TaSnO4 in Cmmm, #65, at 3 GPa
functional: r2SCAN+rVV10
theoretical band gap: 0.00 eV

TaVSn2S6TeSe in P3m1, #156, +2.4% biaxial strain in the (0001) plane
functional: HSEsol
theoretical band gap: 0.00 eV

Cs2Ge2Cl3Br3 in P-4m2, at 1 GPa
functional: SCAN
theoretical band gap: 0.82 eV

W5Ge3 in P63/mcm, #193, -1% biaxial strain in the (10-10) plane
functional: GGA-PBE
theoretical band gap: 0.00 eV